Simulation summary

Task: estimate the r²SCAN result for AlGa2Cu5 (I4/mmm).
Answer: electric field gradient Vzz at Ga -0.95 ×10²¹ V/m², quadrupole asymmetry parameter for gallium 0.00, Ga quadrupolar coupling magnitude 3.91 MHz, highest NQR transition frequency for Ga 1.95 MHz, electric field gradient Vzz at Al 0.29 ×10²¹ V/m² and quadrupole asymmetry parameter for aluminum 0.00

Q: What does r²SCAN give for MoNa3O3N (Pmn2_1)?
A: The b-axis electron effective mass is 2.4 m_e, the conduction-band effective mass along a is 2.5 m_e and the electron effective mass along the c axis is 2.5 m_e.

Q: What does r²SCAN give for RhPt2Ga2 (P-3m1)?
A: The Re εr at 633 nm wavelength is -3.4 and the optical dielectric constant (imaginary part, 633 nm) is 21.

Task: estimate the r²SCAN result for SrSeO3 (P2_1/c).
Answer: average electron effective mass 1.30 m_e

Q: What does r2SCAN+rVV10 give for Sr5GeBi2 (Pnma)?
A: The mean atoms-in-molecules (AIM) basin volume for Sr is 23.4 Å³, the mean atoms-in-molecules (AIM) basin volume for Ge is 53.6 Å³ and the mean atoms-in-molecules (AIM) basin volume for Bi is 61.1 Å³.

Q: What does r²SCAN give for LaIrGa (P63/mmc)?
A: The density of states at the Fermi level is 0.65 per eV per atom.

Q: What does r²SCAN give for Sn2ZnMg (P4/mmm)?
A: The number of electrons in occupied 3d states per Zn atom is 10, the occupied Zn 3d band centre relative to EF is -7.59 eV, the number of electrons in occupied 5s states per Sn atom is 1.7, the occupied Sn 5s band centre relative to EF is -7.09 eV, the number of electrons in occupied 5p states per Sn atom is 3.1 and the occupied Sn 5p band centre relative to EF is -3.33 eV.

Task: estimate the r2SCAN+U+rVV10 result for MnLiRb2Cl6 (P-3m1).
Answer: D_calc 3.02 g cm⁻³